Computed values

Task: estimate the r²SCAN+rVV10 result for the band of the O-C stretch of CH3 bonded to O (the 3rd highest in wavenumber of 3 such; one mode per cell) at the reacting site before the step O-Hf(OMe)3* + H2O → O-Hf(OH)(OMe)2* + MeOH (earlier: Hf(OMe)4 monomer binds at O-H and loses OMe as MeOH) on hydroxylated (101) face of α-cristobalite SiO2 with 4.9 OH nm⁻² present as single silanols (1.6 nm² surface cell) (remark: such values missed their lab check in r2SCAN+rVV10).
Answer: wave number (harmonic) 1066 cm-1 and harmonic wavenumber ν̃ of the deuterated analogue (D instead of H) 1047 cm-1